Calculated properties

1. freestanding (001)-oriented ZrO2 thin film 6 cation layers thick, cut from the ferroelectric orthorhombic Pca2_1 phase, polar c axis, 1×2 supercell, 3 F⁻ adsorbed on the positive surface and as many O replaced by F on the negative surface per 53 Å² cell: PBEsol on r2SCAN+rVV10 geometries (remark: not checked against measurements; it may have no barrier to the lower form; only metastable) difference in vacuum energy level, positively poled face minus negatively poled face -0.30 eV
2. freestanding (001)-oriented Hf0.5Zr0.5O2 thin film 8 cation layers thick, cut from the ferroelectric orthorhombic Pca2_1 phase, P ∥ c, alt. Hf/Zr planes, 1×2 cell, 1 O²⁻ per 53 Å² relocated from (−) face to (+) face: PBEsol on r2SCAN+rVV10 geometries (remark: not checked against measurements) difference in vacuum energy level, positively poled face minus negatively poled face -0.47 eV
3. a free-standing (101) film of 8 cation layers cut from polar orthorhombic (Pca21) HfO2, polar axis c, with 1 × (O replaced by 2 Cl) on each face per 36 Å² cell: LDA on r2SCAN+rVV10 geometries (remark: not checked against measurements; it may have no barrier to the lower form; only metastable) difference in vacuum energy level, positively poled face minus negatively poled face -1.85 eV